## C14H26Mo2N3NaO17 in No. 1
r2SCAN+U+rVV10 results
2p-projected electron count per N site in the occupied bands: 3.4
DOS-weighted average of E − E_VBM over occupied N 2p states: -4.87 eV
1s-projected electron count per H site in the occupied bands: 0.6
DOS-weighted average of E − E_VBM over occupied H 1s states: -5.82 eV

## PbFe2(P2O7)2 in No. 2
r2SCAN+U results
6s-projected electron count per Pb site in the occupied bands: 1.9
DOS-weighted average of E − E_VBM over occupied Pb 6s states: -5.23 eV
6p-projected electron count per Pb site in the occupied bands: 0.7
DOS-weighted average of E − E_VBM over occupied Pb 6p states: -3.58 eV
3d-projected electron count per Fe site in the occupied bands: 5.6
DOS-weighted average of E − E_VBM over occupied Fe 3d states: -5.69 eV

## Ca2Au2Sn in No. 127
r²SCAN results
5d-projected electron count per Au site in the occupied bands: 9.8
mean energy of the filled gold 5d states measured from the Fermi level: -4.82 eV
5s-projected electron count per Sn site in the occupied bands: 1.8
mean energy of the filled tin 5s states measured from the Fermi level: -7.07 eV
5p-projected electron count per Sn site in the occupied bands: 3.4
mean energy of the filled tin 5p states measured from the Fermi level: -2.20 eV

## SmRh3 in P63/mmc
r²SCAN results
5d-projected electron count per Sm site in the occupied bands: 2.1
mean energy of the filled samarium 5d states measured from the Fermi level: -2.49 eV
4d-projected electron count per Rh site in the occupied bands: 8.2
mean energy of the filled rhodium 4d states measured from the Fermi level: -2.54 eV

## CsTl2MoCl6 in No. 14
r2SCAN+U+rVV10 results
5p-projected electron count per Cs site in the occupied bands: 6.0
DOS-weighted average of E − E_VBM over occupied Cs 5p states: -7.50 eV
6s-projected electron count per Tl site in the occupied bands: 1.9
DOS-weighted average of E − E_VBM over occupied Tl 6s states: -3.63 eV
6p-projected electron count per Tl site in the occupied bands: 0.8
4d-projected electron count per Mo site in the occupied bands: 4.5

## C16H20N8O8Zn in No. 2
r2SCAN+rVV10 results
2p-projected electron count per N site in the occupied bands: 3.7
DOS-weighted average of E − E_VBM over occupied N 2p states: -5.69 eV
1s-projected electron count per H site in the occupied bands: 0.5
DOS-weighted average of E − E_VBM over occupied H 1s states: -7.67 eV

## MgMoO4 in No. 15
r2SCAN+rVV10 results
4d-projected electron count per Mo site in the occupied bands: 3.3
DOS-weighted average of E − E_VBM over occupied Mo 4d states: -3.96 eV
2p-projected electron count per O site in the occupied bands: 4.9
DOS-weighted average of E − E_VBM over occupied O 2p states: -2.20 eV

## Ba3Ag4Ge4 in No. 71
r²SCAN results
4p-projected electron count per Ge site in the occupied bands: 3.5
mean energy of the filled germanium 4p states measured from the Fermi level: -2.02 eV

## CsIn4Br5 in I4/mmm
r2SCAN+rVV10 results
5p-projected electron count per Cs site in the occupied bands: 6.0
DOS-weighted average of E − E_VBM over occupied Cs 5p states: -7.97 eV
5s-projected electron count per In site in the occupied bands: 1.9
DOS-weighted average of E − E_VBM over occupied In 5s states: -3.00 eV
5p-projected electron count per In site in the occupied bands: 0.8
4p-projected electron count per Br site in the occupied bands: 5.4

## Sr2GaRuO6 in No. 12
r²SCAN results
2p-projected electron count per O site in the occupied bands: 5.0
DOS-weighted average of E − E_VBM over occupied O 2p states: -2.88 eV

## SrCeNi2Ge4 in Amm2
r²SCAN results
4s-projected electron count per Ge site in the occupied bands: 1.4
mean energy of the filled germanium 4s states measured from the Fermi level: -8.73 eV
4p-projected electron count per Ge site in the occupied bands: 3.0
mean energy of the filled germanium 4p states measured from the Fermi level: -2.95 eV

## Hf2ZrIrAg2Al3 in No. 38
r²SCAN results
5d-projected electron count per Hf site in the occupied bands: 3.0
mean energy of the filled hafnium 5d states measured from the Fermi level: -2.12 eV
4d-projected electron count per Zr site in the occupied bands: 3.1
mean energy of the filled zirconium 4d states measured from the Fermi level: -1.88 eV
5d-projected electron count per Ir site in the occupied bands: 8.0
mean energy of the filled iridium 5d states measured from the Fermi level: -3.35 eV

## CaRh2GaSn in P4/nmm
r²SCAN results
5s-projected electron count per Sn site in the occupied bands: 1.4
mean energy of the filled tin 5s states measured from the Fermi level: -8.10 eV
5p-projected electron count per Sn site in the occupied bands: 2.9
mean energy of the filled tin 5p states measured from the Fermi level: -3.20 eV

## NaMgNpCl6 in No. 163
r2SCAN+U results
6d-projected electron count per Np site in the occupied bands: 1.6
5f-projected electron count per Np site in the occupied bands: 4.2
DOS-weighted average of E − E_VBM over occupied Np 5f states: -0.19 eV
3p-projected electron count per Cl site in the occupied bands: 5.6
DOS-weighted average of E − E_VBM over occupied Cl 3p states: -3.11 eV

## YZr3N4 in Pm-3m
r²SCAN results
4d-projected electron count per Y site in the occupied bands: 1.7
mean energy of the filled yttrium 4d states measured from the Fermi level: -4.42 eV
4d-projected electron count per Zr site in the occupied bands: 2.4
mean energy of the filled zirconium 4d states measured from the Fermi level: -4.11 eV
2p-projected electron count per N site in the occupied bands: 4.1
mean energy of the filled nitrogen 2p states measured from the Fermi level: -4.87 eV

## Rb2PaTe3O12 in R-3m
r²SCAN results
4p-projected electron count per Rb site in the occupied bands: 6.0
mean energy of the filled rubidium 4p states measured from the Fermi level: -11.52 eV
6d-projected electron count per Pa site in the occupied bands: 1.6
mean energy of the filled protactinium 6d states measured from the Fermi level: -5.50 eV
5f-projected electron count per Pa site in the occupied bands: 1.5
mean energy of the filled protactinium 5f states measured from the Fermi level: -4.10 eV

## Rb2LiAlCl6 in No. 225
r2SCAN+rVV10 results
4p-projected electron count per Rb site in the occupied bands: 6.0
DOS-weighted average of E − E_VBM over occupied Rb 4p states: -8.49 eV
3p-projected electron count per Al site in the occupied bands: 1.6
3p-projected electron count per Cl site in the occupied bands: 5.6
DOS-weighted average of E − E_VBM over occupied Cl 3p states: -1.56 eV

## Cs2CdNiF6 in Fm-3m
r2SCAN+U results
2p-projected electron count per F site in the occupied bands: 5.8
DOS-weighted average of E − E_VBM over occupied F 2p states: -2.15 eV

## C6H12N6O10Zn in No. 2
r2SCAN+rVV10 results
3d-projected electron count per Zn site in the occupied bands: 10
DOS-weighted average of E − E_VBM over occupied Zn 3d states: -4.06 eV
2p-projected electron count per C site in the occupied bands: 2.5
DOS-weighted average of E − E_VBM over occupied C 2p states: -5.35 eV
2p-projected electron count per O site in the occupied bands: 4.7
DOS-weighted average of E − E_VBM over occupied O 2p states: -3.61 eV

## Y2Cu2Ga in No. 15
r²SCAN results
4p-projected electron count per Ga site in the occupied bands: 2.8
mean energy of the filled gallium 4p states measured from the Fermi level: -2.30 eV

## LaWN3 in R3c
r²SCAN results
2p-projected electron count per N site in the occupied bands: 4.0
DOS-weighted average of E − E_VBM over occupied N 2p states: -2.81 eV

## La2RuIn in No. 38
r²SCAN results
5d-projected electron count per La site in the occupied bands: 2.1
mean energy of the filled lanthanum 5d states measured from the Fermi level: -1.89 eV
4f-projected electron count per La site in the occupied bands: 0.2
mean energy of the filled lanthanum 4f states measured from the Fermi level: -1.74 eV
4d-projected electron count per Ru site in the occupied bands: 7.4
mean energy of the filled ruthenium 4d states measured from the Fermi level: -2.14 eV

## Sr2NiCu3Sb4 in P-4m2
r²SCAN results
3d-projected electron count per Ni site in the occupied bands: 9.0
mean energy of the filled nickel 3d states measured from the Fermi level: -1.44 eV
3d-projected electron count per Cu site in the occupied bands: 9.8
mean energy of the filled copper 3d states measured from the Fermi level: -3.38 eV
5s-projected electron count per Sb site in the occupied bands: 1.7
mean energy of the filled antimony 5s states measured from the Fermi level: -9.75 eV

## Mg2UO2(PO4)2 in No. 12
r²SCAN results
2p-projected electron count per O site in the occupied bands: 4.9
DOS-weighted average of E − E_VBM over occupied O 2p states: -2.61 eV